Calculated properties

| compound | case | theory | remark | result |
|---|---|---|---|---|
| a Ge dangling bond (backed by two Si and one Ge) with added NH2 near the interface of SiO2 on relaxed Si0.5Ge0.5(001) | 0.9 Å into the Si0.5Ge0.5 from interface 1 | HSE06 | one site in one model; the passivant also bonds to other atoms; its rebonding leaves an atom further out short of a bond | total spin magnetic moment (q = +2) 0.00 μB |
| O vacancy with 2 N in place of 2 O beside it near the interface of orthorhombic HfO2(100) on amorphous SiO2 | within orthorhombic-phase HfO$_2$ at a distance of 0.3 Å from interface 1 | HSE06 | one site in one model; the defect moves or rebonds away from this site | total spin magnetic moment (q = -1) 1 μB; highest Hirshfeld atomic spin density, on Si, q = -1 0.31 μB |
| C on Si's site with added H near the interface of SiO2 on the polar faces of 4H-SiC | 1.4 Å into the 4H-SiC from interface 2, the C face, (000-1), of 4H-SiC against SiO2 | HSE06 | one site in one model | total spin magnetic moment (q = +1) 0.00 μB |
| Si at the site of an aluminum dangling bond with three N neighbours, near the interface of Si$_3$N$_4$ grown on the polar faces of Al$_{0.25}$Ga$_{0.75}$N | 0.7 Å from interface 1 on the Al$_{0.25}$Ga$_{0.75}$N side, metal-face Al$_{0.25}$Ga$_{0.75}$N(0001) in contact with Si$_3$N$_4$ | HSE06 | one site in one model; the defect moves or rebonds away from this site | total spin magnetic moment (q = +2) 0.00 μB; shortest bond length of the Si atom, to N, charge state +2 1.767 Å; net atomic charge on the Si atom from IAO population analysis, charge state +2 1.46 e |
| Ga on As's site near the interface of Al2O3 on cation-terminated In0.5Ga0.5As(001) | 0.7 Å into the In0.5Ga0.5As from interface 2, the lower cation-terminated (001) face of In0.5Ga0.5As against Al2O3, at a site bonded to 2 Ga + 2 In | HSE06 | one site in one model; the defect moves or rebonds away from this site | total spin magnetic moment (q = +2) 0.00 μB; shortest bond length of the Ga atom, to O, charge state +2 1.865 Å; net atomic charge on the Ga atom from IAO population analysis, charge state +2 0.63 e |
| an O vacancy near the interface of HfO2 on GaAs(110) | 0.8 Å into the amorphous HfO2 from interface 1, the upper (110) face of GaAs against HfO2, at a site bonded to 1 Ga + 2 Hf | HSE06 | one site in one model | total spin magnetic moment (q = +2) 0.00 μB; d$_{min}$(Ga-Hf) across the vacancy, q = +2 3.80 Å |
| an O vacancy with added F near the interface of amorphous ZrO2 on amorphous SiO2 | 1.2 Å into the amorphous ZrO2 from interface 1 | HSE06 | one site in one model; its depth differs with its charge | total spin magnetic moment (q = +1) 0.00 μB; shortest bond length of the F atom, to Zr, charge state +1 2.078 Å; net atomic charge on the F atom from IAO population analysis, charge state +1 -0.49 e |
| interstitial H near SiO$_2$ on Si-strained Si$_{0.75}$Ge$_{0.25}$(001) | 1.0 Å inside a-SiO$_2$ from interface 2, coordinated by 1 O (q = +1) or 1 Si (q = -1) | HSE06 | one site in one model | total spin magnetic moment (q = -1) 0.00 μB; shortest bond length of the H atom, to Si, charge state -1 1.552 Å; net atomic charge on the H atom from IAO population analysis, charge state -1 -0.21 e |
| O vacancy with added Cl near the amorphous Al$_2$O$_3$/amorphous SiO$_2$ interface | 1.2 Å into the a-Al$_2$O$_3$ from interface 1 | HSE06 | one site in one model | total spin magnetic moment (q = 0) 1 μB; shortest bond length of the Cl atom, to Al, charge state 0 2.304 Å; net atomic charge on the Cl atom from IAO population analysis, charge state 0 -0.17 e; highest Hirshfeld atomic spin density, on Al, q = 0 0.36 μB |
| O on N's site with added H near the interface of Al2SiO5 on GaN(0001) | in the GaN, 4.1 Å away from interface 1 with Al$_2$SiO$_5$, gallium face (0001) | HSE06 | one site in one model | total spin magnetic moment (q = +1) 1 μB; highest Hirshfeld atomic spin density, on Ga, q = +1 0.31 μB |
| near-interface interstitial H atom in the pseudomorphic Al$_{0.25}$Ga$_{0.75}$As-on-GaAs(001) stack | 2.8 Å into the Al0.25Ga0.75As from interface 1, bonded to 1 As + 1 Ga at charge +1, bonded to 1 Al at charge -1 | HSE06 | one site in one model; its depth differs with its charge | total spin magnetic moment (q = +1) 0.00 μB; shortest bond length of the H atom, to As, charge state +1 1.528 Å; net atomic charge on the H atom from IAO population analysis, charge state +1 -0.05 e |
| Mg replacing Al near the interface of an amorphous Al$_2$O$_3$ layer on amorphous InGa$_3$Zn$_2$O$_8$ | 5-coordinated site (all O) in amorphous InGa$_3$Zn$_2$O$_8$, 0.0 Å away from interface 1 | HSE06 | one site in one model | total spin magnetic moment (q = 0) 1 μB; shortest bond length of the Mg atom, to O, charge state 0 1.870 Å; net atomic charge on the Mg atom from IAO population analysis, charge state 0 1.70 e; highest Hirshfeld atomic spin density, on O, q = 0 0.49 μB |
| Si vacancy near the interface of a HfO$_2$/SiO$_2$ stack on Si(110) | 0.8 Å into the Si from interface 1, the upper (110) face of Si against SiO2, at a site bonded to 1 O + 3 Si | HSE06 | one site in one model | total spin magnetic moment (q = 0) 0.00 μB; d$_{min}$(O-Si) across the vacancy, q = 0 1.67 Å |
| O vacancy with added N near the amorphous SiO$_2$/amorphous InGaZnO$_4$ interface | 2.2 Å into the a-InGaZnO$_4$ from interface 2 | HSE06 | one site in one model | total spin magnetic moment (q = +2) 1 μB; shortest bond length of the N atom, to O, charge state +2 1.343 Å; net atomic charge on the N atom from IAO population analysis, charge state +2 -0.44 e; highest Hirshfeld atomic spin density, on N, q = +2 0.65 μB |
| N vacancy with added H near the interface of Si$_3$N$_4$ on the polar faces of GaN | in the GaN, 1.4 Å away from interface 1 with Si$_3$N$_4$, gallium face (0001) | HSE06 | one site in one model; the passivant doesn't stay bonded at the defect; its depth differs with its charge | total spin magnetic moment (q = +2) 0.00 μB; shortest bond length of the H atom, to N, charge state +2 1.032 Å; net atomic charge on the H atom from IAO population analysis, charge state +2 0.31 e |
| a Ga vacancy near the interface of HfO2 on GaN(0001) | 6.1 Å into the GaN from interface 1, the Ga face, (0001), of GaN against HfO2, at a site bonded to 4 N | HSE06 | one site in one model | total spin magnetic moment (q = -3) 0.00 μB; shortest N-N distance across the vacancy in charge state -3 3.42 Å |
| interstitial O near the interface of HfO2 on Si(001) | 0.7 Å into the Si from interface 1, the upper (001) face of Si against HfO2, bonded to 2 Hf + 1 Si at charge 0, bonded to 3 Hf at charge -2 | HSE06 | one site in one model; its rebonding leaves an atom further out short of a bond; its depth differs with its charge | total spin magnetic moment (q = -1) 1 μB; shortest bond length of the O atom, to Si, charge state -1 1.649 Å; net atomic charge on the O atom from IAO population analysis, charge state -1 -0.90 e; highest Hirshfeld atomic spin density, on Si, q = -1 0.46 μB |
| missing Si atom close to the SiO$_2$/Si(111) heterointerface | d = 1.9 Å into Si from interface 1, 4 bonded Si neighbours | HSE06 | one site in one model | total spin magnetic moment (q = 0) 0.00 μB; shortest Si-Si distance across the vacancy in charge state 0 2.74 Å |
| Cu replacing In near the interface of an amorphous HfO$_2$ layer on amorphous In$_3$GaZn$_2$O$_8$ | 6-coordinated site (all O) in amorphous In$_3$GaZn$_2$O$_8$, 0.6 Å away from interface 2 | HSE06 | one site in one model | total spin magnetic moment (q = 0) 0.00 μB; shortest bond length of the Cu atom, to O, charge state 0 1.806 Å; net atomic charge on the Cu atom from IAO population analysis, charge state 0 1.40 e |
| B replacing one Si atom near the interface of the Si$_3$N$_4$/Si(001) stack after H addition | located in Si, interface 1 at a distance of 3.8 Å | HSE06 | one site in one model | total spin magnetic moment (q = 0) 0.00 μB |
| O vacancy with added H near the interface of SiO$_2$ on the polar faces of GaN | interface 2, GaN (000$\bar{1}$) (N face)/amorphous SiO$_2$, d = 1.4 Å into the SiO$_2$ | HSE06 | one site in one model; the passivant doesn't stay bonded at the defect | total spin magnetic moment (q = +3) 0.00 μB; shortest bond length of the H atom, to O, charge state +3 1.037 Å; net atomic charge on the H atom from IAO population analysis, charge state +3 0.40 e |
| a Ga vacancy near the interface of pseudomorphic In0.5Ga0.5As on InP(001) | 8.1 Å into the In0.5Ga0.5As from interface 1, at a site bonded to 4 As | HSE06 | one site in one model | total spin magnetic moment (q = -3) 0.00 μB; shortest As-As distance across the vacancy in charge state -3 3.52 Å |
| vacancy on a W site near the interface of amorphous Al$_2$O$_3$ on monolayer WSe$_2$ | 3.2 Å into monolayer WSe$_2$ from interface 2, site bonded to 6 Se | HSE06+D3(BJ) | one site in one model | total spin magnetic moment (q = 0) 0.00 μB; shortest Se-Se distance across the vacancy in charge state 0 3.21 Å |
| O on N's site with added H near the interface of Al2O3 on Al0.25Ga0.75N(0001) | in the Al$_{0.25}$Ga$_{0.75}$N, 3.6 Å away from interface 1 with Al$_2$O$_3$, gallium face (0001) | HSE06 | one site in one model | total spin magnetic moment (q = 0) 0.00 μB |
| one Cl atom + pristine monolayer graphene (free-standing) | at its landing site | RPBE-D3(0) on r2SCAN+rVV10 geometries | the spin state depends on the k-mesh | net spin moment 0.67 μB |
| V_Al near the interface of coherently strained Al$_{0.25}$Ga$_{0.75}$N on GaN(0001) | interface 2: N-polar GaN(000$\bar{1}$) in contact with Al$_{0.25}$Ga$_{0.75}$N, site 3.5 Å into Al$_{0.25}$Ga$_{0.75}$N with 4 N neighbours | HSE06 | one site in one model; the defect moves or rebonds away from this site | total spin magnetic moment (q = +4) 1 μB; shortest N-N distance across the vacancy in charge state +4 1.26 Å; highest Hirshfeld atomic spin density, on N, q = +4 0.76 μB |
| V_N near the interface of coherently strained Al$_{0.5}$Ga$_{0.5}$N on GaN(0001) | 6.1 Å into Al$_{0.5}$Ga$_{0.5}$N from interface 1, Ga-face GaN (0001) / Al$_{0.5}$Ga$_{0.5}$N, mixed 2 Al, 2 Ga coordination | HSE06 | one site in one model | total spin magnetic moment (q = 0) 1 μB; d$_{min}$(Al-Ga) across the vacancy, q = 0 2.96 Å; highest Hirshfeld atomic spin density, on Ga, q = 0 0.25 μB |
| substitutional Ga on the Al site near the interface of Al$_2$O$_3$ on GaN(0001) | interface 2, GaN (000$\bar{1}$) (N face)/amorphous Al$_2$O$_3$, d = 4.9 Å into the Al$_2$O$_3$, site bonded to 5 O atoms | HSE06 | one site in one model | total spin magnetic moment (q = -1) 1 μB; shortest bond length of the Ga atom, to O, charge state -1 1.873 Å; net atomic charge on the Ga atom from IAO population analysis, charge state -1 0.85 e; highest Hirshfeld atomic spin density, on Ga, q = -1 0.42 μB |
| Se vacancy with added Cl near the interface of amorphous HfO$_2$ on monolayer WSe$_2$ | within 1L WSe$_2$, 1.6 Å away from interface no. 1 | HSE06+D3(BJ) | one site in one model | total spin magnetic moment (q = 0) 1 μB; shortest bond length of the Cl atom, to W, charge state 0 2.507 Å; net atomic charge on the Cl atom from IAO population analysis, charge state 0 -0.22 e; highest Hirshfeld atomic spin density, on W, q = 0 0.68 μB |
| regular Sn-Al bond with added 2 H near the interface of amorphous Al2O3 on SnO(001) | at a depth of 0.7 Å in the SnO from interface 1 | HSE06+D3(BJ) | one site in one model | total spin magnetic moment (q = 0) 0.00 μB |
| added Sc atom in hydrogenated amorphous silicon carbide with 42% H (SiC:H) | charge state q = +1, lowest-energy site per supercell, averaged over supercells | r2SCAN | the glass is a bond-switching model | net magnetic moment (spin) 0.0 μB |
| one H2 molecule on free-standing graphene with a trivacancy | in the van der Waals well | RPBE-D3(0) on r2SCAN+rVV10 geometries | the molecule can also react with the sheet | net spin moment 1 μB |